TiCu2Sb [P4/mmm] / DFT-HSE06 / bulk modulus K 122 GPa
Au4Ca4BiSb3 [P-43m] / PET-MAD-S 1.6 (machine-learned potential) / bulk modulus K 57 GPa
Ti3Zn2In [P4/mmm] / DFT-PBEsol / bulk modulus K 118 GPa
GdGa3O6 [C2/m] / DFT-r2SCAN / bulk modulus K 137 GPa
LaBiO2Se [P21/m] / MACE-MPA-0 (machine-learned potential) / bulk modulus K 70 GPa
SrCaNI [P-3m1] / MACE-MPA-0+D3(BJ) (machine-learned potential) / bulk modulus K 54 GPa
IrPdCuGa [F-43m] / PET-MAD-S 1.6 (machine-learned potential) / bulk modulus K 207 GPa
MnRhF6 [R-3] / DFT-PBEsol (remark: not the ground state) / bulk modulus K 36 GPa
Na2ZnGeS3Te [Cm] / SevenNet-0 (machine-learned potential) / bulk modulus K 29 GPa
Zr2CB [Pmma] / DFT-PBEsol / bulk modulus K 198 GPa
ScTi [Pmma] / DFT-r2SCAN / bulk modulus K 77 GPa
MnZnP2O7 [C2] / DFT-PBEsol / bulk modulus K 129 GPa